## 4H-SiC, S$_{Si}$ center, 4H polytype, charge -1, spin 1/2, on the quasi-cubic site of Si, about Cs symmetry, nucleus: S with 3 C at 1.87 to 1.92 Å, part of the defect, 1.91 Å from the atom with the most spin
PBEsol on HSE06 geometries results
remark: the isotropic part lacks core polarization
isotropic ³³S hyperfine coupling a: 615 MHz
axial ³³S hyperfine coupling b (A∥ = a + 2b): 6.92 MHz

## low quartz (SiO$_{2}$), (S$_{O}$ + Zr$_{Si}$) complex, charge +1, spin 1/2, about C1 symmetry, nucleus: S with 1 Si at 2.13 Å and 1 Zr at 2.75 Å, part of the defect and with the most spin
HSE06 results
remark: the isotropic part lacks core polarization
isotropic ³³S hyperfine coupling a: 19.1 MHz
axial ³³S hyperfine coupling b (A∥ = a + 2b): 83.9 MHz